Simulation summary

Task: estimate the r²SCAN result for Ca2TaO3 (space group Immm) (at 4 GPa).
Answer: cell volume per atom 12 A^3/atom

Task: estimate the r²SCAN result for CaPdPtGe2 (space group I-4m2).
Answer: ΔEf -0.8 eV atom⁻¹

Task: estimate the G0W0+BSE result for C8H4N2 (space group P21/c) (at 3 GPa).
Answer: index of refraction at 589 nm (excitons included) 1.909

Task: estimate the PBEsol result for americium(IV) oxide (space group Fm-3m).
Answer: maximum site-projected spin moment 4.740 μ_B

Q: What does r²SCAN give for Fe4Ni5 (space group I4/m) (at 5 GPa)?
A: The total magnetic moment per atom is 1.6 μB per atom.

Q: What does MS-PBEl give for Y4Co4Ga (space group C2/m)?
A: The ΔEf is -0.2 eV atom⁻¹.

Q: What does evGW0@r2SCAN give for In6GaP7 (space group R3)?
A: The computed Eg^dir is 1.531 eV.

Task: estimate the r2SCAN+rVV10 result for MnGeSe4 (space group C2/m) (cell parameters taken from MnGeS4).
Answer: N(E) within ~0.2 eV of EF 0.234 states/eV per atom, spin polarization around the Fermi energy 14.67 %, isotropic shear modulus μ (Hill approximation) 27.23 GPa, E_Hill 73.36 GPa, maximum site-projected spin moment 3.040 μ_B and Poisson's ratio (Hill) 0.347

Task: estimate the r²SCAN result for Mg4ZnGa (space group P4/mmm) (-1.5% uniaxial deformation along [100]).
Answer: theoretical density 3.315 g/cm^3, ⟨dNN⟩ 2.842 Å, shortest Zn–X distance (X in the first shell) 2.818 Å, longest Zn bond length in the first coordination shell 2.818 Å and average transverse strain 0.596 %

Q: What does rev-vdW-DF2 give for MoW3Te8 (space group Imm2) (biaxial ε∥ = +2%, (010) plane)?
A: The computed energy gap is 0.6 eV.

Q: What does r2SCAN+D3(BJ) give for hafnium(IV) telluride (space group P63mc) (biaxial ε∥ = +0.8%, (0001) plane)?
A: The out-of-plane strain ε⊥ for the (0001) orientation is -0.429 %.

Task: estimate the SevenNet-l3i5 (machine-learned potential) result for Bi2Sb4O8BrCl (space group I4/mmm) (cell parameters taken from In2Sb4O8BrCl).
Answer: stiffness matrix element C44 23.93 GPa, Poisson's ratio (Hill) 0.320, speed of sound (longitudinal, polycrystalline) 4.175 km/s, S-wave velocity of the polycrystalline material 2.146 km/s and elastic Debye temperature θD 283.3 K

Q: What does vdW-DF give for CaCu3PdZn2 (space group Fmm2) (biaxial ε∥ = +1.6%, (001) plane)?
A: The N(E) within ~0.2 eV of EF is 0.361 states/eV per atom.

Task: estimate the HSE06 result for MgBe2Zn2S5 (space group R3m) (biaxial ε∥ = -2%, (10-10) plane).
Answer: unit cell dimension c 45.03 Å, theoretical density 3.129 g/cm^3, ⟨dNN⟩ 2.196 Å, shortest Be–X distance (X in the first shell) 2.059 Å, longest Be bond length in the first coordination shell 2.253 Å and out-of-plane strain ε⊥ for the (10-10) orientation 1.773 %

Task: estimate the PBEsol result for sodium lanthanum titanate (space group P4/mmm) (biaxial ε∥ = +1%, (100) plane).
Answer: strain energy Es 2.598 meV atom⁻¹ and ⟨σ∥⟩ (tension positive) 3.825 GPa

Task: estimate the r²SCAN result for Hf2Nb7C6 (space group P1).
Answer: length of lattice vector a 5.521 Å, lattice parameter b 5.524 Å, unit cell dimension c 7.784 Å, theoretical density 8.971 g/cm^3 and ⟨dNN⟩ 2.192 Å

Task: estimate the r2SCAN+D3(BJ) result for C16H24I4CuN2 (space group C2).
Answer: ΔEf -0.2 eV atom⁻¹

Task: estimate the SCAN result for La3RuPb (space group Pm-3m).
Answer: cell volume per atom 32 A^3/atom

Task: estimate the r²SCAN result for CoNi2 (space group Cmcm).
Answer: total magnetic moment per atom 1.1 μB per atom

Q: What does PBEsol give for Hg3MgS4 (space group Amm2)?
A: The isotropic shear modulus μ (Hill approximation) is 15.96 GPa, the E_Hill is 43.93 GPa, the Poisson's ratio (Hill) is 0.377, the speed of sound (longitudinal, polycrystalline) is 3.567 km/s, the S-wave velocity of the polycrystalline material is 1.588 km/s and the elastic Debye temperature θD is 183.1 K.

Task: estimate the MS-PBEl result for V5In4 (space group I4/mmm) (remark: doubtful: it includes the strain energy of another functional's geometry).
Answer: ΔEf 0.2 eV atom⁻¹

Q: What does PBEsol give for AuAlGeSe4 (space group I-4) (cell parameters taken from AuAlSiSe4)?
A: The conduction-band effective mass is 0.11 m₀.

Task: estimate the vdW-DF-C09 result for ZrTiV3Ir (space group R3m).
Answer: N(E) within ~0.2 eV of EF 0.601 states/eV per atom

Task: estimate the vdW-DF2 result for Pb3Zn3S2Te4 (space group P4mm) (cell parameters taken from Pb3Cd3S2Te4).
Answer: R at 589 nm 57.12 %, index of refraction at 589 nm 4.018, imaginary refractive index (589 nm) 3.508, index of refraction at 193 nm 1.171 and imaginary refractive index (193 nm) 1.609